DFT results

r2SCAN+rVV10 predicts that the reaction InMe3 → InMe2* + Me* (dissociative adsorption) on bare wurtzite ZnO(10-10) (1.34 nm² cell) has a transition-state interatomic distance of the In–O bond made in the reaction of 2.22 Å, a transition-state interatomic distance of the C–Zn bond made in the reaction of 2.18 Å, a TS bond length of the In–C bond that is cleaved of 2.45 Å and a lower bound on the imaginary vibrational wavenumber of the transition state of 335 1/cm.